Computed values

Task: estimate the a mean-field microkinetic model on rev-vdW-DF2 (worse than guessing on published processes) result for AB-type thermal ALD of Ru on Ru(0001) (A = Ru(Et)(Cp)(CO)2, B = O3) (doses: 10 Pa for 2 s then 100 Pa for 10 s, with 5 s purges) (remark: this model missed its lab check; the model has no sink for the precursor's carbon, so any that stays limits growth; no growth of Ru, with solid RuO2 favoured; that may be false, as this functional puts deposition too far uphill).
Answer: net GPC (Ru, 100 °C) 0.00 atoms/nm² and net GPC (Ru, 200 °C) 0.00 atoms/nm²

Q: What does r2SCAN meta-GGA give for an O atom (bonded to 1 In, 1 Ga and 1 Zn; 2.62 Å from the defect) at an O vacancy (charge +2; the missing O was bonded to 2 In and 2 Zn; nearest metals In at 2.0 Å, In at 2.2 Å, Zn at 2.7 Å, Zn at 3.2 Å and Zn at 3.7 Å) in amorphous In-Ga-Zn oxide (In:Ga:Zn = 1:3:2) (remark: not checked against measurements; a learned potential made the glass; without the cell's charged background, about 0.2 eV higher per unit of positive charge; with the core hole its sign may differ)?
A: The initial-state O 1s core-level shift (CLS) from the mean O binding energy in the defect-free film is 0.37 eV and the O 1s binding energy shift without final-state effects, relative to the same atom in the absence of the defect is 0.36 eV.

Q: What does r2SCAN meta-GGA give for surface V_Si on RhSi(011) (MnP prototype, Si termination) (bulk-terminated, minimum-surface-energy termination) (remark: not checked against measurements)?
A: The hTST prefactor for jumps in the [100] direction is 79 THz and the magnitude of the imaginary frequency at the saddle point, along [100] is 3.3 THz.

Q: What does r2SCAN meta-GGA give for a free-standing 0.78 nm thick (001) film of MoSi2 (space group I4/mmm) (6-atomic-layer slab, Si-terminated on both sides, unrelaxed spacing of 1.29 Å to the subsurface Mo layer, ordered H adlayer of 9.7 atoms/nm² on the top surface)?
A: The relaxed interlayer distance between layers 1 and 2 from the top is 1.328 Å, the relaxed interlayer distance between layers 2 and 3 from the top is 1.261 Å and the relaxed interlayer distance between layers 3 and 4 from the top is 1.278 Å.

Q: What does LC-ωPBE-D3(BJ)/SMD//B3LYP-D4 give for the aqueous SiHF2-H + F⁻ reaction (Si–H scission) (plus 3 explicit H2O, etchant conc. 1 M, proceeding associatively) (remark: this method missed its lab check; the change with temperature is unreliable)?
A: The log10 of the per-bond transition state theory rate in s⁻¹ at 80 °C in 1 M etchant is -1.0.

Task: estimate the HISS result for the Cl_O defect in a-In-Ga-Zn-O with a cation ratio of In:Ga:Zn = 4:2:3 (site-averaged, Fermi level at the conduction band minimum (n-type limit), ½Cl2 and ½O2 references) (remark: a learned potential made the glass; not checked against measurements).
Answer: defect formation energy, q = +1 2.09 eV

Task: estimate the r2SCAN meta-GGA result for an O vacancy holding one H (charge 0; as H on metal; the missing O was bonded to 2 In and 2 Zn; nearest metals In at 2.0 Å, Zn at 2.1 Å, In at 2.2 Å, Zn at 2.3 Å and Zn at 3.0 Å) in non-crystalline In-Zn oxide of metal composition In:Zn = 1:1 (remark: not checked against measurements; a learned potential made the glass; it may ionize in a larger cell; this form is never the stable one in HSE06).
Answer: second-moment width √M_2 of the full In, Ga and H ESR hyperfine envelope 197.1 mT, overall ESR hyperfine broadening from In, Ga and H nuclei (standard deviation σ, single dominant nucleus excluded) 19.0 mT and spin participation ratio (as a fraction of a cell of about 160 atoms) 0.069

Task: estimate the optB88-vdW//rev-vdW-DF2 result for the (11-20) surface of TaSi2 (space group P6422) (outer planes as cut: TaSi2/Si2/Ta2/Si2 at depths of 0.0/1.1/1.2/1.3 Å) (remark: not checked against measurements).
Answer: E_vac − E_F 4.49 eV
Experimentally, TaSi2 (P6222) has a work function of 4.71 eV (298 K).

Task: estimate the DFT (PBEsol) result for Mo_2 adsorbed on F-covered α-cristobalite SiO2(101) (4.9 F/nm²) (lowest-energy geometry found, no chemical reaction with the support) (remark: the same calculation in r2SCAN+rVV10 missed its lab check).
Answer: excess energy per atom relative to the bulk metal 4.74 eV and binding energy per atom relative to free atoms (positive = bound) 2.38 eV

Q: What does DFT (PBEsol) give for an Al monovacancy in AlCu (space group C2/m) (β = 125°) (remark: the same calculation in r2SCAN missed its lab check on diffusion in compounds; its lowest form is Cu vacancy plus Cu on Al's site)?
A: The activation energy for migration along [100] is 1.13 eV, the total activation enthalpy of diffusion along [100], ΔH_f + ΔH_m, at stoichiometry and 300 °C is 1.92 eV, the activation energy for a-axis migration, measured from the lowest-lying metastable configuration on the path is 0.90 eV, the E_m along b is 0.93 eV, the Q_b (formation plus migration), stoichiometric composition at 300 °C is 1.71 eV and the migration barrier along the b axis relative to the lowest metastable state on the path is 0.69 eV.

Task: estimate the RPBE//PBE0-D3(BJ) result for the gas-phase reaction cyclo[C(CH3)(SiI3)CHCHCHCH] → MeCp + SiI3 (remark: not checked against measurements).
Answer: Δ_rH(298 K) 168.2 kJ mol⁻¹

Task: estimate the ωB97M-V/SMD//B3LYP-D4 with 12 explicit outer waters and a learned potential's vibrations result for the aqueous conversion of [As(C2H4NO2)(OH)5]⁻ (octahedral, singlet, ligand bound by 1 amine N) to [AsO2(C2H4NO2)(OH)]⁻ (tetrahedral, singlet, ligand bound by 1 amine N) (balanced by liquid water; ligand, in any protonation state: glycinate) (remark: not checked against measurements; unsure by about 10 kJ/mol).
Answer: standard ΔG at 25 °C 1.0 kJ mol⁻¹

Task: estimate the RPBE//rev-vdW-DF2 result for the dissociation of adsorbed Cp into adsorbed cyclo[CCHCHCHCH] and an adsorbed H atom on the Al-terminated Al3Ti(110) surface (remark: not checked against measurements).
Answer: reaction energy for separately adsorbed reactants and products 0.67 eV

Task: estimate the ωB97M-V without VV10//ωB97X-D3(BJ) result for gaseous InCpCl2 (name: dichloro(cyclopentadienyl)indium).
Answer: molecular dipole moment 2.98 D

Task: estimate the one-shot HSE06 on r²SCAN+rVV10 orbitals and geometries result for a freestanding (101)-oriented tetragonal ZrO2 (P42/nmc) thin film with a thickness of 6 cation layers (hkl for a 3.6 × 3.6 × 5.2 Å cell, adsorbate-free, 2 Zr → La substitution + 1 O vacancy per 45 Å² cell, La in cation layer 1 from the surface) (remark: not checked against measurements).
Answer: energy of solution of lanthanum from hexagonal La2O3, forming monoclinic ZrO2 -1.067 eV per La

Task: estimate the optB88-vdW//rev-vdW-DF2 result for the SiH3F adsorbate on Mo(321) (remark: the same calculation in rev-vdW-DF2 missed its lab check; some starts fell apart, so it may be short-lived).
Answer: chemisorption or physisorption energy (negative if bound) -2.13 eV and ΔE_form with HF, SiH4 and H2 gases as the energy reference -3.29 eV

Task: estimate the PBEsol on rescaled r²SCAN geometries result for a free-standing 0.57 nm thick (110) film of Al2Cu (space group I4/mcm) (5-atomic-layer slab with two Al-terminated surfaces, each cleaved 1.35 Å above the underlying Al layer, top side carrying an ordered F adlayer of 4.9 × 10¹⁴ atoms/cm²) (remark: not checked against measurements).
Answer: energy of adsorption per fluorine atom from 1/2 F2, negative when bound, neglecting zero-point vibrations -4.59 eV

Q: What does r²SCAN+rVV10//rev-vdW-DF2 give for CH3CH(CH2)CH3 transfer from adsorbed Ru(CH3CH(CH2)CH3)Cl(CO)3 to the Al-terminated RuAl(100) surface to leave adsorbed RuCl(CO)3 (remark: this method puts whole depositions too far uphill)?
A: The reaction energy for separately adsorbed reactants and products is -0.74 eV.

Q: What does transition-state theory on HSE06-D3(BJ)//r²SCAN+rVV10 give for the etch step Br2(g) → Br (on its neighbour Si) + Br (on the site's own Si), with the surface's Si-Si parted (the first reaction of Br2 near the Si-Si back bond of (*Si)2(*SiH)SiH) on Si(100)-(2×1) passivated with one H per dimer atom (two per dimer) (periodic surface cell, 1.18 nm² in area) (remark: r2SCAN+rVV10 missed its lab check on barriers; another bond may react more easily)?
A: The log10 of the rate in s⁻¹ at which a free site reacts over the barrier with the gas at 1 Torr, 25 °C is -0.5, the log10 of the rate in s⁻¹ at which a free site reacts over the barrier with the gas at 1 Torr, 250 °C is 0.7, the log10 of the rate in s⁻¹ at which a free site reacts over the barrier with the gas at 1 Torr, 600 °C is 1.5, the log10 of the kinetic constant in s⁻¹ for the adsorbed molecule passing over the barrier at 25 °C is 2.9, the log10 of the kinetic constant in s⁻¹ for the adsorbed molecule passing over the barrier at 250 °C is 7.0 and the log10 of the kinetic constant in s⁻¹ for the adsorbed molecule passing over the barrier at 600 °C is 9.2.

Q: What does ωB97X-D3(BJ) give for the vapor-phase conversion of TiBr4 to Ti(CH3CH(CH3)O)Br3 by protonolysis with CH3CH(CH3)OH (byproduct HBr)?
A: The entropy of reaction at 298 K and 1 bar is -5.9 J/(mol K) and the ΔZPE of reaction is -11.5 kJ mol⁻¹.

Task: estimate the LAK on r²SCAN geometries result for an In atom (bonded to 5 O; 2.86 Å from the defect) at interstitial H (charge +1; as a hydroxyl; nearest metals In at 2.7 Å, In at 2.8 Å, In at 2.9 Å, In at 2.9 Å and In at 3.0 Å) in a-InGaZnO (In:Ga:Zn = 2:3:1) (remark: such values missed their lab check, which had only other elements; a learned potential made the glass).
Answer: ¹¹⁵In nuclear quadrupole coupling constant (C_Q) 315 MHz

Q: What does optB88-vdW//rev-vdW-DF2 give for the reaction TiCpCl* → TiCl* + (Cp)* on Si-terminated C54-TiSi2(111) precovered with 8.8 Si per nm² (slab area 1.36 × 10⁻¹⁴ cm² per cell) (remark: this method puts whole depositions too far uphill)?
A: The reaction energy for separately adsorbed reactants and products is 0.92 eV.

Q: What does harmonic transition-state theory on rev-vdW-DF2 give for cyclo[CH(SiCl3)CHCHCHCH]* ⟶ (Cp)* + SiCl3* on NiSi2(111) with Si termination (remark: this method missed its lab check on barriers)?
A: The log₁₀ of the forward rate constant k_f (s⁻¹) at 200 °C is -1.5, the log₁₀ of the forward rate constant k_f (s⁻¹) at 300 °C is 1.2, the log₁₀ of the forward rate constant k_f (s⁻¹) at 400 °C is 3.0, the base-10 logarithm of the per-site reverse rate constant in s⁻¹ at 300 °C and unit coverages is -1.5 and the log10 of the reactive sticking coefficient at 300 °C is -5.4.

Task: estimate the r²SCAN+rVV10 result for a bilayer of WSSe (S-W-Se from the bottom) on MoSSe (Se-Mo-S from the bottom) with its upper layer shifted 1/6 of the cell's long diagonal from AbA AbA stacking (sites lettered from the bottom, anions in capitals, strained to a common lattice, AbA BcB is at 1/3) (remark: not checked against measurements).
Answer: ΔE relative to AbA BcB stacking 46.01 meV per unit cell, interlayer distance between facing atomic planes 3.446 Å and potential step ΔV (upper minus lower vacuum) -11.4 mV

Task: estimate the HSE06 hybrid DFT result for N_O with an additional H near the a-SiO2/a-InGaZnO4 interface, model 2 (at a depth of 1.5 Å in amorphous InGaZnO4 from interface 1) (remark: one site in one model; the passivant doesn't stay bonded at the defect; its depth differs with its charge).
Answer: spin-only total magnetic moment of the supercell, charge state +2 0.00 Bohr magnetons

Task: estimate the r²SCAN+rVV10 result for XeF2 adsorbed on a bare TiN(100) slab (coverage 0.86 per nm², reacted: split into Xe (on Ti) and 2 × F (on Ti), 2 Xe-F bonds opened).
Answer: net Bader charge on the adsorbate's original atoms -1.36 e and Δφ upon adsorption 0.86 eV

Task: estimate the HSE06 hybrid DFT result for Cd on Si's site in α-Si3N4 (space group P31c) (on the 6c site with 4 N neighbours at a mean 1.73 Å, with the pure elements as reservoirs) (remark: not checked against measurements).
Answer: defect formation energy with E_F halfway between the VBM and CBM 5.69 eV, thermodynamically stable charge state at E_F = E_VBM + E_g/2 -2 e, formation energy E_f of the defect with charge 0 for a Fermi level at the top of the valence band 9.57 eV, formation energy E_f of the defect with charge -1 for a Fermi level at the top of the valence band 10.36 eV and formation energy E_f of the defect with charge -2 for a Fermi level at the top of the valence band 11.82 eV

Task: estimate the LDA on r²SCAN+rVV10 geometries result for Y_Hf–V_O pair at the 180° (100) DW in polar o-phase HfO2 (Pca2_1) (with the tetragonal pattern reversed and the polar layers in register, charge +1, defect at (0, 0, 0) and (0.25, -0.25, -0.25) of the non-polar parent's cell, 3-fold O site, one defect per 51 Å² of wall, wall moving with oxygen crossing the cation plane) (remark: not checked against measurements; the defect changes its form as the wall passes; a layer can be half reversed, so the wall's places are only nominal; the wall slides freely from some places; uncorrected for its images' field, which can attract the wall).
Answer: overall barrier to wall passage through the defect, lower-barrier direction 1.100 eV and overall migration barrier of the domain wall past the defect in the harder direction 1.285 eV

Task: estimate the r2SCAN meta-GGA result for an O atom (bonded to 2 In and 2 Zn; 3.45 Å from the defect) at interstitial H (charge +1; as a hydroxyl; nearest metals Ga at 2.4 Å, Zn at 2.6 Å, In at 2.6 Å, Ga at 3.1 Å and Ga at 3.5 Å) in a-InGaZnO (In:Ga:Zn = 1:1:4) (remark: such values missed their lab check; a learned potential made the glass).
Answer: electric quadrupole coupling constant C_Q of the O-17 nucleus 2.78 MHz and asymmetry η_Q of the quadrupole coupling tensor 0.56

Task: estimate the ωB97M-V//ωB97X-D3(BJ) result for gaseous FeI2(CO)2⁺ (rearranged, cation of: dicarbonyldiiodoiron) (remark: spin-contaminated).
Answer: ground-state multiplicity 4

Q: What does transition-state theory on optB88-vdW//r²SCAN+rVV10 give for the reaction Ta(NMe2)5 → C10H29N5Ta* + H* (by C-H scission; Ta(NMe2)5 = pentakis(dimethylamido)tantalum) at a full inhibitor layer of acetylacetone (enol) (bound by Hacac → C5H7O2* + ½ H2; 2.7 per nm²) on bare Cu(111) (1.48 nm² cell, gas at 10 Pa) (remark: not checked against measurements; a product has no bond to the surface, and might desorb; an unconfirmed saddle; the inhibitors move aside, over an unknown barrier; with estimated vibrations)?
A: The log10 of the reverse rate constant in s⁻¹ at 250 °C is 6.3.

Task: estimate the LAK on r²SCAN geometries result for an O atom (bonded to 1 In, 1 Ga and 2 Zn; 2.64 Å from the defect) at an O vacancy holding one H (charge -1; as H on metal; the missing O was bonded to 2 In and 1 Zn; nearest metals Zn at 1.4 Å, Ga at 1.5 Å, In at 2.4 Å, Zn at 2.9 Å and Zn at 3.5 Å) in amorphous InGaZnO4 (cooled at 3 K/ps) (remark: such values missed their lab check; a learned potential made the glass; metals trap two of the electrons, and in HSE06 such forms are almost never as stable as charge +1).
Answer: electric quadrupole coupling constant C_Q of the O-17 nucleus 2.28 MHz